zircon-type hafnium orthosilicate, Si–B defect pair (SiHf–BSi), charge -2, spin 1/2, about Cs symmetry, nucleus: O with 1 Si at 1.61 Å and 1 Hf at 2.10 Å, 2.37 Å from the atom with the most spin, mean of 2 alike by HSE06 => ¹⁷O HFC principal value Aii (lowest in magnitude) -76.9 MHz, ¹⁷O A-tensor eigenvalue of intermediate magnitude -77.0 MHz, largest-magnitude principal value of the ¹⁷O hyperfine tensor -95.1 MHz, core spin-polarisation contribution to A_iso(¹⁷O) 3.50 MHz